Computed values

calcium tellurate (CaTeO₄) (Cmcm, No. 63) by GGA-PBEsol (remark: without LO-TO splitting) => highest phonon wavenumber at q = 0 (without LO–TO splitting) 815 cm-1